DFT results

Sn3Si11 (space group I-4m2) was studied in DFT (PBEsol), where its frequency of the lowest Γ-point optical mode (negative values denote imaginary frequencies) equals 49.90 cm⁻¹, its isotropic average of the lattice thermal conductivity tensor at 300 K equals 27.89 W/mK, its lattice thermal conductivity κ_⊥ (normal to c) at 300 K equals 35.69 W/mK and its orientation-averaged phonon thermal conductivity at 300 K for isotopically pure material equals 30.05 W/mK. Within MACE-MPA-0 (machine-learned potential), eta-AuSn₄ (space group Ccce) (under uniaxial strain of -3% in the [100] direction) is found to have a frequency of the lowest Γ-point optical mode (negative values denote imaginary frequencies) of 19.93 cm⁻¹. Within PET-OMAD-S (machine-learned potential), Cu₂Ga₃ intermetallic (space group P-3m1) (ε = +2.25% along [0001], all other strain components zero) is found to have a frequency of the lowest Γ-point optical mode (negative values denote imaginary frequencies) of 73.73 cm⁻¹. Within HSE12s, Sr₂SnPbSi (strontium tin lead silicide) (space group Pm) (under biaxial strain of +2.4% in the (010) plane) is found to have a frequency of the lowest Γ-point optical mode (negative values denote imaginary frequencies) of 49.86 cm⁻¹.